DFT results

Q: What does rev-vdW-DF2//r²SCAN+rVV10 give for GaMe3 adsorbed on amorphous SiO2 with 2.1 OSiMe3 and 2.1 OH per nm² (coverage 0.69 per nm², intact) (remark: not checked against measurements; distant slab atoms move, so it may depend on the cell's size; one small patch, and a learned potential made the glass; the surface is metastable, as it has a lower form)?
A: The adsorption energy (negative if bound) is -0.63 eV.

Task: estimate the r²SCAN+rVV10//rev-vdW-DF2 result for Mo(111) with adsorbed Al(CH3)3 (remark: the same calculation in rev-vdW-DF2 missed its lab check; some starts fell apart, so it may be short-lived).
Answer: adsorption energy (negative if bound) -3.61 eV and formation energy (against Al(s), CH4(g) and H2(g)) -1.43 eV

Q: What does RPBE-D3//r²SCAN+rVV10 give for adsorption system of H2O on hydroxylated Al2O3(0001) (α phase), 15.3 bridging OH nm^-2 (coverage 0.73 per nm², intact) (remark: not checked against measurements)?
A: The adsorption energy (negative if bound) is -0.60 eV.

Task: estimate the vdW-DF2 result for EtSH adsorbed on bare cubic TaN(100), distorted (coverage 0.65 per nm², intact) (remark: the same calculation in r2SCAN+rVV10 missed its lab check; the thin slab distorts; the surface is metastable, as it has a lower form).
Answer: adsorption energy (negative if bound) -0.87 eV

Q: What does ωB97M-V//r²SCAN+rVV10 give for SiH3(NMe2) adsorbed on hydroxylated monoclinic HfO2(-111), with 2.3 terminal OH, 2.3 bridging OH and 2.3 H2O per nm² (coverage 0.76 per nm², intact) (remark: not checked against measurements)?
A: The adsorption energy (negative if bound) is -1.01 eV.

Task: estimate the rev-vdW-DF2 result for CH4 adsorbed on bare Cu(111) (coverage 1.14 per nm², intact) (remark: the same calculation in r2SCAN+rVV10 missed its lab check).
Answer: adsorption energy (negative if bound) -0.12 eV

Task: estimate the HSE06-D3//r²SCAN+rVV10 result for MoO2Cl2 on Si(111) terminated by one CH3 group per surface Si atom (coverage 0.87 per nm², intact) (remark: not checked against measurements; the gap nearly closes, so it's sensitive to the cell and method).
Answer: adsorption energy (negative if bound) -0.42 eV

Task: estimate the RPBE-D3//r²SCAN+rVV10 result for atomic H adsorbed on hydroxylated monoclinic ZrO2(-111), with 4.5 bridging OH per nm² (coverage 0.75 per nm²) (remark: not checked against measurements; a bond of the surface opens).
Answer: adsorption energy (negative if bound) -0.93 eV and adsorption energy (against half a free H2 molecule) 1.35 eV

Task: estimate the rev-vdW-DF2//r²SCAN+rVV10 result for GaMe3 adsorbed on bare AlN(10-10) (coverage 1.08 per nm², intact) (remark: not checked against measurements; partly dissociated, with a bond stretched by over 18%; at best metastable, as a reacted form is lower in r2SCAN+rVV10).
Answer: adsorption energy (negative if bound) -1.82 eV

Q: What does rev-vdW-DF2//r²SCAN+rVV10 give for octafluorocyclobutane adsorbed on bare rutile SnO2(110) (coverage 0.78 per nm², intact) (remark: not checked against measurements; depends on the slab's thickness)?
A: The adsorption energy (negative if bound) is -0.44 eV.

Task: estimate the rev-vdW-DF2 result for the CH2NH–TiSi2(131) adsorption system (Strukturbericht C54 substrate, Si/Ti termination, Miller indices in the a < b < c setting) (remark: this method missed its lab check).
Answer: adsorption energy (negative if bound) -2.26 eV and formation energy (against CH4(g), NH3(g) and H2(g)) 0.15 eV

Q: What does rev-vdW-DF2 give for adsorbed Si2Cl6 on clean Pnma NiSi(010), with b the shortest cell edge (coverage 0.89 per nm², intact) (remark: not checked against measurements; may include a relaxation of the slab itself; the thin slab distorts; the surface is metastable, as it has a lower form; at best metastable, as a reacted form is lower in r2SCAN+rVV10)?
A: The adsorption energy (negative if bound) is -0.62 eV.

Task: estimate the rev-vdW-DF2 result for AlH2I on the mixed aluminum/rhodium-terminated RhAl (110) surface (remark: this method missed its lab check; a bond is so stretched that an adsorbate may be little more than its pieces; some starts fell apart, so it may be short-lived).
Answer: adsorption energy (negative if bound) -3.22 eV and formation energy (against Al(s), HI(g) and H2(g)) -3.27 eV

Q: What does optB88-vdW//rev-vdW-DF2 give for AlH(CH3)2 adsorbed on the Al-terminated RuAl(100) surface (remark: the same calculation in rev-vdW-DF2 missed its lab check)?
A: The adsorption energy (negative if bound) is -1.97 eV and the formation energy (against Al(s), CH4(g) and H2(g)) is -0.36 eV.

Task: estimate the optB88-vdW//rev-vdW-DF2 result for SiH3CH3 adsorbed on the F-precovered (14.5 nm⁻²), Si-terminated (112) surface of tetragonal MoSi2 (1.24 nm² cell) (remark: the same calculation in rev-vdW-DF2 missed its lab check on clean surfaces; the surface itself rearranges; the layer has a lower arrangement that the search missed; may include a further rebuilding of the surface).
Answer: adsorption energy (negative if bound) -0.38 eV and change in adsorption energy from the clean surface (positive if weaker) 0.00 eV

Task: estimate the RPA+rSE@PBEsol//r²SCAN+rVV10 result for acetic acid adsorbed on bare anatase TiO2(101) (coverage 0.86 per nm², intact) (remark: this method missed its lab check).
Answer: adsorption energy (negative if bound) -1.49 eV

Q: What does RPBE//rev-vdW-DF2 give for F atom adsorbed on Ru(0001) at a CO precoverage of 3.9 nm⁻² (1.02 nm² cell) (remark: the same calculation in rev-vdW-DF2 missed its lab check on clean surfaces)?
A: The adsorption energy (negative if bound) is -3.72 eV and the change in adsorption energy from the clean surface (positive if weaker) is 0.02 eV.

Q: What does RPA@PBEsol//r²SCAN+rVV10 give for H2S adsorbed on 4H-SiC(000-1), with one H on each top C atom (coverage 1.02 per nm², intact) (remark: not checked against measurements)?
A: The adsorption energy (negative if bound) is -0.10 eV.

Task: estimate the RPBE-D3//r²SCAN+rVV10 result for CO adsorbed on the clean p(2×2) Si0.5Ge0.5(100) surface with buckled dimers (coverage 0.82 per nm², intact) (remark: the same calculation in r2SCAN+rVV10 missed its lab check; one random arrangement of the alloy).
Answer: adsorption energy (negative if bound) -0.90 eV